First-principles data

ZrAgGa$_{2}$ (No. 123), at 3 GPa by r2SCAN+SOC -> density of states within about 0.2 eV of the Fermi level 0.325 states/eV per atom, mean Fermi velocity 6.842 10⁵ m/s